Simulation summary

La2InFeO6 (space group R-3) | DFT-PBEsol (remark: not the ground state) | lowest optical phonon at the zone centre (negative if imaginary): -25.18 cm⁻¹
TiZrSnS6 (space group Cm), +0.8% biaxial strain in the (001) plane | rVV10 | lowest optical phonon at the zone centre (negative if imaginary): -69.72 cm⁻¹
RbLiTlSb (space group R3m) | AM05 | lowest optical phonon at the zone centre (negative if imaginary): 54.14 cm⁻¹
Ba5Au2O8 (space group I4/mmm) | MACE-MPA-0 (machine-learned potential) | lowest optical phonon at the zone centre (negative if imaginary): 39.30 cm⁻¹
Au2InSn (space group I-4m2) | DFT-PBEsol | lowest optical phonon at the zone centre (negative if imaginary): 33.91 cm⁻¹
GeSiCSn (space group P3m1) | HISS | lowest optical phonon at the zone centre (negative if imaginary): 91.12 cm⁻¹
HfTe2 (space group P6_3mc) | rVV10 | lowest optical phonon at the zone centre (negative if imaginary): 16.58 cm⁻¹
Ti2Pt (space group I4/mmm) | DFT-r2SCAN | lowest optical phonon at the zone centre (negative if imaginary): 142.7 cm⁻¹
Sr4N2HBr (space group R-3m) | PET-OMAD-S+D3(BJ) (machine-learned potential) | lowest optical phonon at the zone centre (negative if imaginary): 43.42 cm⁻¹
SrCaY2Au4Zn4 (space group C2/m), (001) in-plane biaxial strain of +2.4% | MACE-MPA-0 (machine-learned potential) | lowest optical phonon at the zone centre (negative if imaginary): 38.94 cm⁻¹
Cu2GeS2Te (space group Imm2), ε_[010] = +2%, uniaxial | DFT-r2SCAN | lowest optical phonon at the zone centre (negative if imaginary): 66.11 cm⁻¹
RuLiZn2 (space group Fm-3m) | DFT-HSE06 | lowest optical phonon at the zone centre (negative if imaginary): 177.4 cm⁻¹